We ran r²SCAN on Sc2MgHf (P4/mmm, no. 123) and found that its formation energy is -0.02 eV/atom.
When the (111) Tc5Si3 surface (I4/mcm, no. 140) is calculated with GGA-PBEsol, the surface formation energy is 2.56 J/m^2.